Computed values

Calculations on a F–Sr defect pair (F_O–Sr_Zr) in baddeleyite (ZrO2) (charge 0, spin 1/2, on the O site with 3 Zr at a mean 2.09 Å, about C1 symmetry, nucleus: Zr with 7 O at 2.03 to 2.44 Å, 2.05 Å from the atom with the most spin) with hybrid DFT (HSE06) (remark: this charge is never the stable one; the isotropic part is numerically unsure by about 3 MHz; the isotropic part lacks core polarization) yield an isotropic ⁹¹Zr hyperfine coupling a of 16.5 MHz.